Fluorine at a substitutional site (F_C) in a sheet of carbon (substituted fraction x = 1/32) was studied in DFT-PBEsol, where its z_max − z_min of the atomic positions equals 2.019 Å, its average of the 3 shortest interatomic distances from the doping site equals 2.018 Å and its relative change in area per atom equals -2.275 %. Within DFT-PBEsol, a neutral selenium antisite on the antimony site (Se_Sb) (next to 3 S and 3 Se) in a sheet of Sb2SSeTe (periodic cell with 35 atoms) is found to have a z_max − z_min of the atomic positions of 7.045 Å, an average displacement of first-nearest-neighbor atoms away from the defect site of 0.065 Å and a largest displacement magnitude among host-lattice atoms of 0.476 Å.